Calculated properties

| crystal | symmetry | expt. | theory | remark | result |
|---|---|---|---|---|---|
| tetragonal zinc selenide | I4/mmm | ZnSe (zincblende, F-43m): band gap = 2.82 eV (direct) | HSE06 | doubtful | calculated E<sub>g</sub> (direct) 2.052 eV |
| hexagonal Na<sub>2</sub>AgAuSe<sub>2</sub> | P-6m2 | - | HSE06 | - | volume per atom 23.1 Å³ per atom |